Computed values

aluminum nitride (AlN), Ge–Y defect pair (GeAl–YAl), charge 0, spin 1/2, about C1 symmetry, nucleus: Al with 4 N at 1.87 to 1.89 Å, 3.17 Å from the atom with the most spin; HSE06 (remark: this charge is never the stable one; the isotropic part lacks core polarization); smallest-magnitude principal component of A(²⁷Al) 26.6 MHz; intermediate-magnitude principal component of A(²⁷Al) 26.8 MHz; aluminum-27 A-tensor principal value with the largest magnitude 33.5 MHz
α-alumina, Ga–vacancy defect pair (GaAl–VAl), charge -1, spin 1, about C1 symmetry, nucleus: Al with 6 O at 1.83 to 1.96 Å, 1.87 Å from the atom with the most spin; HSE06 (remark: the isotropic part lacks core polarization); smallest-magnitude principal component of A(²⁷Al) -11.0 MHz; intermediate-magnitude principal component of A(²⁷Al) -12.6 MHz; aluminum-27 A-tensor principal value with the largest magnitude -13.1 MHz